harmonic transition-state theory on RPBE//rev-vdW-DF2 predicts that the formation of Al(CH3CH(CH3)O)Cl* and Cl* from Al(CH3CH(CH3)O)Cl2* on the Al-terminated (110) facet of γ-phase TiAl has a log10 of the forward rate constant in s⁻¹ (200 °C) of 9.9, a log10 of the forward rate constant in s⁻¹ (300 °C) of 10.5, a log10 of the forward rate constant in s⁻¹ (400 °C) of 10.8, a log10 of the backward rate constant in s⁻¹ (300 °C, per site at unit coverages) of 11.9 and a log10 of the reaction probability per collision from the gas (300 °C) of 0.0.
optB88-vdW//rev-vdW-DF2 gives the (010) surface of ZrSi2 (Cmcm) (outer planes as cut: Zr/Si/Si/Zr at depths of 0.0/0.8/2.3/3.1 Å, axes: 3.7 × 14.8 × 3.7 Å) (remark: not checked against measurements) a surface energy (at mid-range chemical potentials) of 2.20 J/m2.
DFT-r2SCAN predicts that an O atom (bonded to 3 In and 1 Ga; 3.29 Å from the defect) at interstitial H (charge -1; as H on metal; nearest metals Zn at 1.7 Å, In at 1.9 Å, Zn at 2.4 Å, In at 3.1 Å and Ga at 3.5 Å) in amorphous InGaZnO4 (remark: not checked against measurements; a learned potential made the glass; usually not the lowest form at this charge; without the cell's charged background, about 0.2 eV higher per unit of positive charge; with the core hole its sign may differ) has an initial-state O 1s binding-energy shift (relative to its element's mean in the defect-free film) of 0.20 eV and an initial-state O 1s binding-energy shift (relative to the same atom without the defect) of -0.17 eV.
r²SCAN+rVV10 on rev-vdW-DF2 geometries gives an ordered monolayer of the phosphonic acid C6H7O3P (R-PO(OH)2 → RPO3* + H2, R = phenyl) on Ru(0001) (clean surface) (coverage 3.17 molecules nm⁻², 1 per surface cell) (remark: not checked against measurements) a reaction energy per molecule (from the uncoated surface and the gas, negative if favourable) of -2.36 eV and a work function of the uncoated surface of 5.17 eV.
transition-state theory on r²SCAN+rVV10 predicts that tricarbonyl(trimethylenemethane)ruthenium adsorbed on a full inhibitor layer of trimethoxy(propyl)silane (bound by Si(nPr)(OMe)3 + H* → SiC5H13O2* + CH4O; 2.8 per nm²), less one molecule per cell, on OH-terminated amorphous SiO2 (4.1 OH nm⁻²) (surface cell area 1.45 nm², p = 10 Pa) (remark: not checked against measurements; one patch of a glass that a learned potential made; the slab has a lower form; with estimated vibrations) has a log10 of the equilibrium fractional coverage by the intact molecule, ignoring reactions (250 °C) of -6.4.
r²SCAN+rVV10//rev-vdW-DF2 predicts that the reaction Al(N(CH3)2)2(EtCp)* → Al(N(CH3)2)2* + (EtCp)* on Al/Ni-terminated NiAl(110) (remark: this method puts whole depositions too far uphill) has a reaction energy (each species adsorbed separately) of -0.21 eV.
r²SCAN-D4//ωB97X-D3(BJ) predicts that the gas-phase dissociation InCl2(AsH3) → InCl2 + AsH3 (remark: not checked against measurements) has a bond dissociation energy at 0 K of 0.37 eV.
LAK with a full core hole on r²SCAN geometries gives an O atom (neighbours Ga at 1.85 Å (which has 4 O), Ga at 1.86 Å (4 O), In at 2.15 Å (5 O)) in amorphous 1:3:2 indium-gallium-zinc oxide (pristine structure from quench run 3, 1 eV line broadening, absolute energy scale set by the measured peak of ZnO) (remark: not checked against measurements; a learned potential made the glass) a peak cross-section of the O K-edge absorption (1st of 2 peaks) of 1.05 Mb and a peak cross-section of the O K-edge absorption (2nd of 2 peaks) of 0.95 Mb.
RPBE//rev-vdW-DF2 predicts that the elementary step C2H6* → C2H5* + H* on β-Mo2N(001) (Mo/N termination) (remark: the reactant is unbound in this method, so this means little) has an activation barrier from the adsorbed reactant of 0.93 eV.
transition-state theory on optB88-vdW//r²SCAN+rVV10 gives MoF6 adsorbed on a full inhibitor layer of aniline (bound by aniline → C6H6N* + ½ H2; 2.0 per nm²) on bare (110) face of tungsten (surface cell area 1.48 nm², p = 10 Pa) (remark: not checked against measurements; with estimated vibrations) a log10 of the equilibrium fractional coverage by the intact molecule, ignoring reactions (400 °C) of 0.0.
ωB97X-D3(BJ) predicts that gaseous TaCl5(NH3)⁺ (doublet, cation of: amminepentachlorotantalum) has a zero-point energy of 1.269 eV.
B2GP-PLYP-D3(BJ)//ωB97X-D3(BJ) gives dissociative electron attachment to gas-phase SiH3I yielding I⁻ and SiH3 (remark: not checked against measurements) a thermochemical threshold energy at 0 K of 0.19 eV.